First-principles data

4H-silicon carbide, Al_Si-Be_Si, 4H polytype, charge 0, spin 1/2, on the hexagonal site of Si and the quasi-cubic site of Si, about Cs symmetry, nucleus: Be with 2 C at 1.74 to 1.80 Å, part of the defect, 2.08 Å from the atom with the most spin | r2SCAN on HSE06 geometries (remark: the ground state is unsure; may be spin-contaminated) | isotropic ⁹Be hyperfine coupling a 7.29 MHz | axial ⁹Be hyperfine coupling b (A∥ = a + 2b) 1.11 MHz | quadrupole coupling eQVzz/h of ⁹Be -1.43 MHz | net spin on the atom (in its Voronoi cell) 0.067 electrons
beta-gallium(III) oxide in #12, Sr_Ga defect, octahedral Ga site, -1 charge state, free-carrier scattering neglected, directionally averaged | r2SCAN + T-matrix and Boltzmann transport (remark: this method missed its lab check on dopants that give free carriers; the defect's scattering is probably a little low) | lattice thermal conductivity at 300 K (1e17 defects/cm³) 18.7 W/(m K) | lattice thermal conductivity at 300 K (1e18 defects/cm³) 18.6 W/(m K) | lattice thermal conductivity at 300 K (1e19 defects/cm³) 17.8 W/(m K) | lattice thermal conductivity at 300 K (1e20 defects/cm³) 14.0 W/(m K) | lattice thermal conductivity at 300 K (1e21 defects/cm³) 7.32 W/(m K)
Hf₀.₇₅Zr₀.₂₅O₂:Al (Pca2₁, 6.25% cation-site substitution, 1.56% of O sites vacant for charge balance), zero external stress, one Hf₂₃Zr₇Al₂O₆₃ SQS supercell, one domain, index 1 for the long axis and 3 for the polar axis, pointing along P relative to fluorite | r2SCAN+rVV10 | clamped-ion piezoelectric constant e33 0.55 C/m² | internal-strain part of the piezoelectric constant e33 -1.98 C/m² | clamped-ion elastic constant C33 454 GPa
amorphous Ga-Zn oxide (Ga:Zn = 2:1), H atom (neighbours Zn at 1.75 Å (which has 4 O); nearest O at 2.53 and 2.64 Å; H at 0.922 Å) at an O vacancy holding two H (charge +1; as H2; the missing O was bonded to 2 Ga and 2 Zn; nearest metals Ga at 2.2 Å, Ga at 2.3 Å, Zn at 2.3 Å, Zn at 2.4 Å and Zn at 3.4 Å) | DFT-r2SCAN (remark: not checked against measurements; a learned potential made the glass; this form is never the stable one in HSE06) | isotropic ¹H hyperfine coupling 174 MHz | principal ¹H hyperfine value (smallest in size) 162 MHz | principal ¹H hyperfine value (middle in size) 165 MHz | principal ¹H hyperfine value (largest in size) 195 MHz
alpha-Al2O3 in R-3c, C on Al's site next to a vacancy of Al, charge +3, C3 symmetry | DFT-r2SCAN (remark: the ground state's spin is unsure) | mean distance from C to 3 O neighbours (for the defect's C) 1.290 Å | net spin moment 5 μB
amorphous Ga-Zn-O with Ga:Zn = 1:2, nearest metal to an H on metal at an O vacancy holding one H (charge +1) | LAK on r2SCAN geometries (remark: such values missed their lab check; a learned potential made the glass; some sites include a lasting rearrangement of the glass) | size of the quadrupole coupling C_Q of ⁷¹Ga (highest of 16 sites where that is Ga) 35.1 MHz | scatter (1σ) of the size of the quadrupole coupling C_Q of ⁷¹Ga (over 16 sites where that is Ga) 7.6 MHz | size of the quadrupole coupling C_Q of ⁷¹Ga (mean over the 13 sites where it's bonded to 3 O and 1 H) 16.8 MHz | size of the quadrupole coupling C_Q of ⁷¹Ga (mean over the 3 sites where it's bonded to 4 O and 1 H) 18.3 MHz
the reaction N2H4* → 2 NH2* on Rh(111) precovered with 1.3 (Cp) per nm², 1.57 nm² cell | harmonic transition-state theory on RPBE//rev-vdW-DF2 | log10 of the forward rate constant in s⁻¹ (200 °C) 10.8 | log10 of the forward rate constant in s⁻¹ (300 °C) 11.3 | log10 of the forward rate constant in s⁻¹ (400 °C) 11.6 | log10 of the backward rate constant in s⁻¹ (300 °C, per site at unit coverages) -0.7
zinc-blende Si₀.₅Ge₀.₅, Ir_Si defect, an ordered alloy, charge 0, spin 1/2, about C3v symmetry, nucleus: Si with 4 Ge at 2.40 Å, 7.78 Å from the atom with the most spin, mean of 3 alike | DFT-HSE06 (remark: rough, as it's sensitive to the k-mesh; the isotropic part lacks core polarization) | isotropic ²⁹Si hyperfine coupling a -5.84 MHz | axial ²⁹Si hyperfine coupling b (A∥ = a + 2b) -1.26 MHz
α-cristobalite SiO₂(101) slab with 4.9 single Si–OH groups per square nanometer of surface, reaction O-AlMeCl* + H2O → O-AlMe(OH)* + HCl (co-reactant's ligand exchange; following O-H* + AlMe2Cl → O-AlMeCl* + CH4; the grafted Al is bonded to one O and one OH of the surface), lateral cell size 1.63 nm² | HSE06-D3(BJ)//r2SCAN+rVV10 with a ωB97M-V cluster correction (remark: not checked against measurements) | reaction energy (from the separated reactants to the separated products) 0.16 eV | reaction energy (from the separated reactants to the adsorbed products, before desorption) -0.13 eV | desorption energy of the gaseous product 0.29 eV
intermediate of the gas-phase ligand exchange Ni(CH2CHCH2)Cp + Ga(CH3)3 → Ni(CH3)Cp + Ga(CH2CHCH2)(CH3)2, on the singlet surface, new bonds made with the old ones still present | ωB97X-D3(BJ) | Ga-C distance (bond that the reaction forms) 2.44 Å | Ga-C Mayer bond order (bond that the reaction forms) 0.42
single Pt atom adsorbed on clean TiC(100) | RPBE (remark: the same calculation in r2SCAN+rVV10 missed its lab check on barriers) | hopping diffusion barrier in the easiest direction 0.411 eV
bare anatase TiO2(101), C atom (in C6H14N; bonded to H, N and 2 C; C-N 1.47 Å, C-C 1.53 to 1.54 Å) of the adsorbed product of the step SiH3* → SiH2* + H* (earlier: SiH3(NiPr2) dissociates at its bond to NiPr2), coverage 0.86 per nm² | HSE06 ΔSCF on r2SCAN+rVV10 geometries (remark: not checked against measurements; the product may have lower forms) | core-level C 1s binding-energy shift (relative to C bonded to H, N and 2 C in gaseous SiH3(NiPr2)) -0.56 eV
HfSiO4 in I41/amd, P on Si's site next to a vacancy of Si, charge -3, C1 symmetry, local vibrational mode: the only one | PBEsol at r2SCAN's lattice (remark: its lab check passed, but had no case like this; the structure may be metastable in r2SCAN; may lie within the host's longitudinal optical band) | harmonic wavenumber 1134 cm-1
a single Ga adatom on bare GaAs(110) | transition-state theory on rev-vdW-DF2 with r2SCAN+rVV10's prefactor (remark: the same calculation in r2SCAN+rVV10 missed its lab check on barriers) | rate per path of hopping in the easiest direction (25 °C) 1e+10 s⁻¹ | rate per path of hopping in the easiest direction (100 °C) 2.8e+10 s⁻¹
Al₇BN₈ in #8, Co_B defect, alloy with ordered site occupancies | r2SCAN with HSE06 band edges (remark: this method missed its lab check on levels) | zero phonon line (electron capture at charge 0) 3.04 eV | relaxation energy (electron capture at charge 0) 0.59 eV | mean phonon energy (electron capture at charge 0) 89 meV | lower bound on the Huang Rhys factor (electron capture at charge 0) 6.7 | classical barrier to nonradiative capture (electron capture at charge 0) 2.54 eV | emission width at 300 K (electron capture at charge 0) 0.56 eV
AgGaP₂Se₆ monolayer isostructural with monolayer CuInP₂S₆, nonpolar reference, at the polar phase's lattice | r2SCAN+rVV10 (remark: not checked against measurements; it has no polar well) | energy relative to the polar form 0.0 meV per 10-atom cell
disilicon dinitride oxide in #36, Cu_Si defect, total spin moment of 1 μB in the -2 charge state and 0 μB in the -3 charge state | HISS (remark: such values missed their lab check) | emission width at 0 K (hole capture at charge -3) 0.55 eV
gas-phase dissociative ionization e⁻ + SnCl2(PMe3) → SnCl(PMe3)⁺ + Cl + 2 e⁻ | CCSD(T)//ωB97X-D3(BJ) (remark: not checked against measurements) | thermochemical threshold energy at 0 K 9.94 eV
amorphous In-Ga oxide (In:Ga = 1:2), O atom (bonded to 2 In and 2 Ga at 1.90 to 2.29 Å), defect-free, quenched sample 3 | DFT-r2SCAN (remark: such values missed their lab check; a learned potential made the glass; the sign means little, as η is near 1) | quadrupole coupling C_Q of ¹⁷O -2.78 MHz | field-gradient asymmetry η 0.90
otherwise clean GaP(110), reaction PH3(g) + CH3* → PH2* + CH4(g) (exchange with a surface group; the molecule's H atom bonds to the surface group's C atom, and the rest of the molecule stays on the surface) at a surface Ga atom, hydrogen attached to an adjacent phosphorus atom, in-plane cell area 1.25 nm² | transition-state theory on r2SCAN+rVV10 (remark: not checked against measurements) | log10 of the rate of crossing the barrier in s⁻¹ (from the gas at 1 Torr, per free site, 400 °C) -0.1 | log10 of the rate of crossing the barrier in s⁻¹ (from the gas at 1 Torr, per free site, 550 °C) 0.2 | log10 of the rate of crossing the barrier in s⁻¹ (from the gas at 1 Torr, per free site, 700 °C) 0.5 | log10 of the rate constant of crossing the barrier in s⁻¹ (from the adsorbed state, 400 °C) 3.9 | log10 of the rate constant of crossing the barrier in s⁻¹ (from the adsorbed state, 550 °C) 5.3 | log10 of the rate constant of crossing the barrier in s⁻¹ (from the adsorbed state, 700 °C) 6.3
gas-phase abstraction Rh(EtCp)(CO)2 + Br → Rh(cyclo[C(CHCH3)CHCHCHCH])(CO)2 + HBr | transition-state theory with Eckart tunneling on PW6B95-D3(BJ)//ωB97X-D3(BJ) (remark: not checked against measurements; the pair may be trapped as a complex) | log10 of the rate constant in cm³ molecule⁻¹ s⁻¹ (100 °C, high-pressure limit) -9.8 | log10 of the rate constant in cm³ molecule⁻¹ s⁻¹ (200 °C, high-pressure limit) -10.1 | log10 of the rate constant in cm³ molecule⁻¹ s⁻¹ (300 °C, high-pressure limit) -10.4 | log10 of the rate constant in cm³ molecule⁻¹ s⁻¹ (400 °C, high-pressure limit) -10.5
bare Ir(111), ordered monolayer of the carboxylic acid C3H6O2 (R-COOH → RCOO* + ½ H2, R = ethyl), 3.93 molecules per nm², 1 per cell | optB88-vdW on rev-vdW-DF2 geometries (remark: this kind of calculation missed its lab check; such changes were mostly too negative; noisy by about 0.05 eV) | change in work function on coating -1.98 eV
crystalline Os₃(CO)₁₀ClH, molecular solid crystallizing in P-1, primitive cell containing 2 formula units | rev-vdW-DF2 | mean Os-C bond length 1.921 Å | mean Os-Cl bond length 2.465 Å | mean Os-Os bond length 2.876 Å | mean bridged Os-Os distance 2.866 Å | shortest intermolecular Cl-C contact 3.30 Å | shortest intermolecular O-C contact 3.09 Å
amorphous In-Ga-O with In:Ga = 1:1, O atom (neighbours Ga at 1.90 Å (which has 4 O), Ga at 1.93 Å (4 O), Ga at 1.98 Å (5 O); 2.38 Å from the defect) at an O vacancy (charge 0; the missing O was bonded to 3 Ga; nearest metals Ga at 1.5 Å, Ga at 1.6 Å, Ga at 2.4 Å, In at 3.4 Å and Ga at 3.4 Å) | LAK with a full core hole on r2SCAN geometries (remark: such values missed their lab check; a learned potential made the glass) | shift of the onset of the O K-edge absorption (relative to the same atom without the defect) -0.33 eV | shift of the centroid of the O K-edge absorption (relative to the same atom without the defect) -0.23 eV
ordered Hf₀.₅Zr₀.₅O₂ in #7, W_Hf-Hᵢ, total spin moment of 1 μB in the -2 charge state and 0 μB in the -3 charge state, with a metastable structure in the -2 charge state | DFT-HSE06 | mass-weighted displacement ΔQ between the charge states (-2/-3) 2.83 amu^½ Å | largest displacement of an atom between the charge states (-2/-3) 0.32 Å
W in Pm-3n, interstitial I, most stable site, I next to 9 W, host W displaced off the lattice sites, I taken from HI with release of H2 | PBEsol on rescaled r2SCAN geometries (remark: not checked against measurements; the small cell strains the interstitial, raising its energy) | solution energy (without zero-point energy) 11.21 eV | solution energy (with zero-point energy from r2SCAN) 11.24 eV
4-layer stack of BN in Ab Ca Ac Ca stacking, site letters run upward through the stack, cations lowercase and anions uppercase | optB86b-vdW (remark: not checked against measurements; this method probably binds layers somewhat too strongly) | interlayer binding energy (per interface) 25.24 meV/Å²
cassiterite (tin dioxide), Ag_Sn defect, charge -1, spin 1, about D2h symmetry, nucleus: Sn with 6 O at 2.02 to 2.08 Å, 3.72 Å from the atom with the most spin, mean of 4 alike | DFT-HSE06 (remark: the isotropic part lacks core polarization) | isotropic ¹¹⁹Sn hyperfine coupling a -4.37 MHz | axial ¹¹⁹Sn hyperfine coupling b (A∥ = a + 2b) -2.77 MHz
hydroxylated bixbyite In₂O₃(111) surface with 3.4 bridging OH groups per nm², N atom (in C6H18N3Sn; bonded to 2 C and Sn, and to In of the surface; one of 2 alike) of the adsorbed product of the step O-H* + Sn(NMe2)4 → O-Sn(NMe2)3* + HNMe2, surface coverage 0.56 nm⁻² | r2SCAN ΔSCF on r2SCAN+rVV10 geometries (remark: its lab check passed, but had no case like this; the product may have lower forms) | core-level N 1s binding energy (from the vacuum level of the adsorbate-free surface, calibrated to one measured line) 403.12 eV
aluminum nitride, Hf_Al-Ti_Al, charge +1, spin 1/2, about Cs symmetry, nucleus: Al with 4 N at 1.87 to 1.90 Å, 3.17 Å from the atom with the most spin, mean of 2 alike | r2SCAN on HSE06 geometries (remark: the isotropic part lacks core polarization) | isotropic ²⁷Al hyperfine coupling a 9.92 MHz | axial ²⁷Al hyperfine coupling b (A∥ = a + 2b) 0.89 MHz
monoclinic zirconium dioxide, C_O-Sc_Zr, charge 0, spin 1/2, on the O site with 3 Zr at a mean 2.09 Å, about C1 symmetry, nucleus: Zr with 6 O at 2.04 to 2.34 Å and 1 C at 2.41 Å, 2.41 Å from the atom with the most spin | DFT-HSE06 (remark: this charge is never the stable one) | quadrupole coupling eQVzz/h of ⁹¹Zr -29.2 MHz | field-gradient asymmetry η 0.84 | net spin on the atom (in its Voronoi cell) 0.036 electrons | net s spin on the atom (in its PAW sphere) 0.005 electrons | net p spin on the atom (in its PAW sphere) 0.001 electrons | net d spin on the atom (in its PAW sphere) 0.021 electrons
molybdenum mononitride in #62, Pt hopping between interstitial positions, cell edges ordered b < c < a | DFT-r2SCAN (remark: not checked against measurements; the perfect host can distort, which makes this less sure) | migration barrier (along [010]) 2.84 eV | migration barrier (within the (100) plane) 3.23 eV | upper bound on the migration barrier (in all three dimensions) 3.35 eV | solution energy at the highest saddle (against bulk Pt) 10.94 eV | energy of the true interstitial above the lowest form, where it takes a host atom's site 1.49 eV | migration barrier as a true interstitial, never resting on a host atom's site 1.86 eV